Q: What does r²SCAN give for Co at the Zn position (Co<sub>Zn</sub>) in ZnO (q = +1, 4 unpaired spins)?
A: The on-site force constant of Co (softest direction) is 13.0 eV/Å², the on-site force constant of Co (intermediate direction) is 13.1 eV/Å² and the on-site force constant of Co (stiffest direction) is 22.1 eV/Å².